r2SCAN predicts that the (100) surface of LaTiAlGe2 [I-4m2] (6.1 Å film) has a surface energy of 1.46 J/m^2.

r2SCAN predicts that rhombohedral CsIBr2 (cesium dibromoiodide) [R-3m] has a cell volume per atom of 40.7 Å³ per atom.

HSE06 gives a neutral Pt vacancy (8-fold site) in rhombohedral GaPt3Sc4 [R-3m] (32-atom cell) a N(E) within ~0.4 eV of EF of 0.441 states/eV per atom.

r2SCAN predicts that Ni2Sn3 [P63/mmc] has a unit-cell parameter a of 4.166 Å and a unit-cell edge length c of 12.42 Å.

LDA predicts that a Te atom occupying an As lattice site (site 3 of 4) in orthorhombic Ga6PAs4Sb [Pmm2] (1 in 8) (remark: doubtful: it includes the strain energy of another functional's geometry) has a substitution energy E_sub of 0.89 eV.

AM05 gives a neutral Pd vacancy (site 2 of 4) in tetragonal Pd9TiMg2 [P4/mmm] (48-atom cell, from the pure elements) (remark: doubtful: it includes the strain energy of another functional's geometry) a formation energy E_f of 1.62 eV.

PBEsol predicts that a (11-20)-oriented hexagonal V4C2PS surface [P-6m2] (4.6 Å film) has a N(E) within ~0.2 eV of EF of 0.711 states/eV per atom.

SevenNet-0 (machine-learned potential) gives orthorhombic SnCu2Hf2SiAsP [I2_12_12_1] a cell volume per atom of 16.8 Å³ per atom.